Crystal  Symmetry  Functional  Result
HfPt$_{9}$Al$_{2}$  #123  r²SCAN  electrons per atom (filled shells, Hf 5d) 2.9; band centre from the Fermi level (filled shells, Hf 5d) -3.87 eV; electrons per atom (filled shells, Pt 5d) 8.9; band centre from the Fermi level (filled shells, Pt 5d) -3.63 eV; electrons per atom (filled shells, Al 3p) 2.1; band centre from the Fermi level (filled shells, Al 3p) -5.03 eV
Mg$_{4}$Pt$_{2}$Zn  #166  r²SCAN  electrons per atom (filled shells, Pt 5d) 9.5; band centre from the Fermi level (filled shells, Pt 5d) -3.37 eV; electrons per atom (filled shells, Zn 3d) 10; band centre from the Fermi level (filled shells, Zn 3d) -7.63 eV
CsNaRe$_{2}$O$_{8}$  #164  r²SCAN  electrons per atom (filled shells, Cs 5p) 6.0; band centre from the valence band top (filled shells, Cs 5p) -5.16 eV; electrons per atom (filled shells, Re 5d) 3.9; band centre from the valence band top (filled shells, Re 5d) -3.75 eV; electrons per atom (filled shells, O 2p) 4.7; band centre from the valence band top (filled shells, O 2p) -1.60 eV
Ca(BF4)3  P63/m  r²SCAN  electrons per atom (filled shells, B 2p) 0.8; band centre from the Fermi level (filled shells, B 2p) -4.36 eV; electrons per atom (filled shells, F 2p) 5.5; band centre from the Fermi level (filled shells, F 2p) -2.10 eV
YbYV$_{2}$O$_{8}$  #119  r²SCAN  electrons per atom (filled shells, V 3d) 2.9; band centre from the valence band top (filled shells, V 3d) -3.13 eV; electrons per atom (filled shells, O 2p) 4.8; band centre from the valence band top (filled shells, O 2p) -2.06 eV
Ca$_{4}$Rh$_{7}$Bi$_{6}$  #229  r²SCAN  electrons per atom (filled shells, Rh 4d) 8.6; band centre from the Fermi level (filled shells, Rh 4d) -2.17 eV; electrons per atom (filled shells, Bi 6s) 1.7; band centre from the Fermi level (filled shells, Bi 6s) -11.57 eV; electrons per atom (filled shells, Bi 6p) 3.6; band centre from the Fermi level (filled shells, Bi 6p) -3.43 eV
BaZnS$_{2}$  #62  r2SCAN+rVV10  electrons per atom (filled shells, Ba 5p) 6.0; band centre from the valence band top (filled shells, Ba 5p) -11.78 eV; electrons per atom (filled shells, Zn 3d) 10; band centre from the valence band top (filled shells, Zn 3d) -5.95 eV; electrons per atom (filled shells, S 3p) 5.3; band centre from the valence band top (filled shells, S 3p) -1.60 eV
purple plague (AuAl$_{2}$)  -  r²SCAN  electrons per atom (filled shells, Au 5d) 9.5; band centre from the Fermi level (filled shells, Au 5d) -6.29 eV; electrons per atom (filled shells, Al 3p) 2.2; band centre from the Fermi level (filled shells, Al 3p) -3.80 eV
Sc$_{12}$Co$_{5}$In  #71  r²SCAN  electrons per atom (filled shells, In 5p) 3.1; band centre from the Fermi level (filled shells, In 5p) -1.70 eV
RbK2PaF8  I-4m2  r²SCAN  electrons per atom (filled shells, Pa 5f) 1.3; band centre from the valence band top (filled shells, Pa 5f) -1.39 eV; electrons per atom (filled shells, F 2p) 5.5; band centre from the valence band top (filled shells, F 2p) -1.18 eV
weberite-type Ag$_{2}$Te$_{2}$O$_{7}$  -  r²SCAN  electrons per atom (filled shells, Ag 4d) 9.9; band centre from the Fermi level (filled shells, Ag 4d) -1.54 eV; electrons per atom (filled shells, Te 5s) 0.7; band centre from the Fermi level (filled shells, Te 5s) -11.32 eV; electrons per atom (filled shells, Te 5p) 1.2; band centre from the Fermi level (filled shells, Te 5p) -7.33 eV
C$_{16}$H$_{15}$N$_{3}$O$_{6}$  #1  r2SCAN+rVV10  electrons per atom (filled shells, N 2p) 2.9; band centre from the valence band top (filled shells, N 2p) -6.23 eV
Al2Sn(BO3)2F2  I41/amd  r²SCAN  electrons per atom (filled shells, B 2p) 1.0; band centre from the valence band top (filled shells, B 2p) -5.05 eV; electrons per atom (filled shells, O 2p) 5.0; band centre from the valence band top (filled shells, O 2p) -3.70 eV; electrons per atom (filled shells, F 2p) 5.7; band centre from the valence band top (filled shells, F 2p) -4.72 eV
ZnZr$_{6}$N$_{4}$  #63  r²SCAN  electrons per atom (filled shells, Zn 3d) 9.9; band centre from the Fermi level (filled shells, Zn 3d) -7.52 eV; electrons per atom (filled shells, Zr 4d) 2.8; band centre from the Fermi level (filled shells, Zr 4d) -3.08 eV; electrons per atom (filled shells, N 2p) 4.1; band centre from the Fermi level (filled shells, N 2p) -5.21 eV
HfZr3  Pmm2  r²SCAN  electrons per atom (filled shells, Hf 5d) 3.0; band centre from the Fermi level (filled shells, Hf 5d) -1.62 eV; electrons per atom (filled shells, Zr 4d) 3.1; band centre from the Fermi level (filled shells, Zr 4d) -1.61 eV
SrLaAu10  Pmmm  r²SCAN  electrons per atom (filled shells, La 5d) 2.1; band centre from the Fermi level (filled shells, La 5d) -3.29 eV; electrons per atom (filled shells, La 4f) 0.2; band centre from the Fermi level (filled shells, La 4f) -2.83 eV; electrons per atom (filled shells, Au 5d) 9.7; band centre from the Fermi level (filled shells, Au 5d) -4.70 eV
CaNiSb  Pnma  r²SCAN  electrons per atom (filled shells, Ni 3d) 9.0; band centre from the Fermi level (filled shells, Ni 3d) -1.49 eV; electrons per atom (filled shells, Sb 5s) 1.7; band centre from the Fermi level (filled shells, Sb 5s) -9.82 eV; electrons per atom (filled shells, Sb 5p) 4.3; band centre from the Fermi level (filled shells, Sb 5p) -3.13 eV
La$_{4}$SnSbSe$_{2}$  #10  r2SCAN+rVV10  electrons per atom (filled shells, Sn 5p) 3.0; band centre from the Fermi level (filled shells, Sn 5p) -1.24 eV; electrons per atom (filled shells, Sb 5s) 1.5; band centre from the Fermi level (filled shells, Sb 5s) -9.10 eV; electrons per atom (filled shells, Sb 5p) 3.7; band centre from the Fermi level (filled shells, Sb 5p) -2.26 eV
Na$_{6}$InSn$_{2}$  #166  r²SCAN  electrons per atom (filled shells, Sn 5p) 3.6; band centre from the Fermi level (filled shells, Sn 5p) -1.48 eV
CoPdGe$_{4}$  #166  r²SCAN  electrons per atom (filled shells, Co 3d) 8.0; band centre from the Fermi level (filled shells, Co 3d) -1.96 eV; electrons per atom (filled shells, Pd 4d) 9.2; band centre from the Fermi level (filled shells, Pd 4d) -4.08 eV; electrons per atom (filled shells, Ge 4s) 1.5; band centre from the Fermi level (filled shells, Ge 4s) -8.79 eV
SrLaMg$_{2}$Ru  #123  r²SCAN  electrons per atom (filled shells, La 5d) 2.8; band centre from the Fermi level (filled shells, La 5d) -1.83 eV; electrons per atom (filled shells, La 4f) 0.3; band centre from the Fermi level (filled shells, La 4f) -1.44 eV; electrons per atom (filled shells, Ru 4d) 7.8; band centre from the Fermi level (filled shells, Ru 4d) -2.08 eV
IrSb$_{2}$  #58  r²SCAN  electrons per atom (filled shells, Ir 5d) 8.2; band centre from the Fermi level (filled shells, Ir 5d) -2.78 eV; electrons per atom (filled shells, Sb 5s) 1.7; band centre from the Fermi level (filled shells, Sb 5s) -9.42 eV; electrons per atom (filled shells, Sb 5p) 3.2; band centre from the Fermi level (filled shells, Sb 5p) -3.28 eV
Rh$_{4}$ZnGa$_{3}$  #47  r²SCAN  electrons per atom (filled shells, Rh 4d) 8.5; band centre from the Fermi level (filled shells, Rh 4d) -2.83 eV; electrons per atom (filled shells, Zn 3d) 10; band centre from the Fermi level (filled shells, Zn 3d) -7.33 eV; electrons per atom (filled shells, Ga 4s) 1.0; band centre from the Fermi level (filled shells, Ga 4s) -7.96 eV
TlRhUSe$_{3}$  #63  r2SCAN+rVV10  electrons per atom (filled shells, U 5f) 2.9; band centre from the Fermi level (filled shells, U 5f) -1.00 eV; electrons per atom (filled shells, Se 4p) 4.2; band centre from the Fermi level (filled shells, Se 4p) -3.33 eV